N$_2$OSi$_2$ [Cmc2$_1$, no. 36], Zr replacing Si (Zr$_{Si}$), chemical potentials referenced to the elemental phases by r2SCAN with HSE06 band edges (remark: not converged with the cell's size; not checked against measurements) -> formation energy with Fermi level in mid gap 0.56 eV, most stable charge with Fermi level in mid gap 0.00 e
zinc-blende InP [F-43m], Rh on In's site, with the pure elements as reservoirs by rev-vdW-DF2 with HSE06 band edges (remark: not checked against measurements) -> formation energy with Fermi level in mid gap 1.38 eV, most stable charge with Fermi level in mid gap 0.00 e
tetragonal PbTiO3 [P4mm], Ge on Pb's site, with the pure elements as reservoirs by HSE (remark: not checked against measurements) -> formation energy with Fermi level in mid gap 0.49 eV, most stable charge with Fermi level in mid gap 0.00 e, formation energy with Fermi level at valence band top (charge +2) -1.83 eV, formation energy with Fermi level at valence band top (charge 0) 0.49 eV
alpha-Al2O3, Bi on Al's site, with the pure elements as reservoirs by rev-vdW-DF2 with HSE06 band edges (remark: not checked against measurements) -> formation energy with Fermi level in mid gap 8.87 eV, most stable charge with Fermi level in mid gap 0.00 e
wurtzite BeO [P63mc], H on O's site, with the pure elements as reservoirs by HSE (remark: not checked against measurements) -> formation energy with Fermi level in mid gap 6.55 eV, most stable charge with Fermi level in mid gap 1 e, formation energy with Fermi level at valence band top (charge +1) 1.77 eV, formation energy with Fermi level at valence band top (charge -1) 15.91 eV
wurtzite AlN [P63mc], O on N's site, with the pure elements as reservoirs by rev-vdW-DF2 with HSE06 band edges (remark: not checked against measurements) -> formation energy with Fermi level in mid gap -2.16 eV, most stable charge with Fermi level in mid gap 1 e
rutile O$_2$Sn [P4$_2$/mnm, no. 136], Ru interstitial (Ru$_{i}$), chemical potentials referenced to the elemental phases by rev-vdW-DF2 with HSE06 band edges (remark: a lower state may be missing; an unsure finite-size correction; not checked against measurements) -> formation energy with Fermi level in mid gap 1.60 eV, most stable charge with Fermi level in mid gap 3 e
CN$_4$Si$_2$ [Aea2, no. 41], Na interstitial (Na$_{i}$), chemical potentials referenced to the elemental phases by HSE (remark: a lower state may be missing; not checked against measurements) -> formation energy with Fermi level in mid gap -0.50 eV, most stable charge with Fermi level in mid gap 1 e, formation energy with Fermi level at valence band top (charge +1) -3.41 eV
wurtzite GaN, B interstitial (B$_{i}$), chemical potentials referenced to the elemental phases by rev-vdW-DF2 with HSE06 band edges (remark: a lower state may be missing; an unsure finite-size correction; not checked against measurements) -> formation energy with Fermi level in mid gap 3.29 eV, most stable charge with Fermi level in mid gap 3 e
2H-MoS$_2$, Ru replacing Mo (Ru$_{Mo}$), chemical potentials referenced to the elemental phases by rev-vdW-DF2 with HSE06 band edges (remark: not checked against measurements) -> formation energy with Fermi level in mid gap 2.97 eV, most stable charge with Fermi level in mid gap 0.00 e
zinc blende GeSi [F$\bar{4}$3m, no. 216], Na replacing Si (Na$_{Si}$), chemical potentials referenced to the elemental phases by r2SCAN with HSE06 band edges (remark: not checked against measurements) -> formation energy with Fermi level in mid gap 3.13 eV, most stable charge with Fermi level in mid gap 0.00 e
B4C [Cm], H on C's site, on the 2a site with 4 B neighbours at a mean 1.56 Å, with the pure elements as reservoirs by rev-vdW-DF2 with HSE06 band edges (remark: not checked against measurements) -> formation energy with Fermi level in mid gap 1.63 eV, most stable charge with Fermi level in mid gap -1 e